Computed values

GaN, As(N)-Mn(Ga), charge +2, spin 1, about C3v symmetry, nucleus: Ga with 4 N at 1.93 to 2.03 Å, 3.26 Å from the atom with the most spin, mean of 6 alike; DD-PBE0 on HSE06 geometries (remark: the isotropic part lacks core polarization); Fermi contact term for ⁶⁹Ga: 25.5 MHz; ⁶⁹Ga anisotropic hyperfine parameter b (A∥ = a + 2b): 1.04 MHz
beta-Ga2O3, Al(Ga)-Li(Ga), charge -1, spin 1/2, on the Ga site with 4 O at a mean 1.84 Å and the Ga site with 6 O at a mean 2.00 Å, about C1 symmetry, nucleus: Ga with 6 O at 1.84 to 2.15 Å, 4.28 Å from the atom with the most spin; PBEsol on HSE06 geometries (remark: the isotropic part lacks core polarization); Fermi contact term for ⁶⁹Ga: -14.8 MHz; ⁶⁹Ga anisotropic hyperfine parameter b (A∥ = a + 2b): 0.29 MHz